Compound & System & Functional & d$_{min}$(P_ads···Cl_surf), nonbonded [Å] & Largest adsorption-induced change in P-H bond length [Å] \\
\hline
PH$_3$ on the fully Si–Cl terminated Si(111) surface & not dissociated, surface concentration 0.87E14 cm-2 & r2SCAN+rVV10 & 3.73 & 0.001 \\
PH$_3$ adsorbed on Cl-terminated Ge(100)-(2×1) with one Cl per dimer atom & not dissociated, surface concentration 0.78E14 cm-2 & r2SCAN+rVV10 & 3.56 & -0.001 \\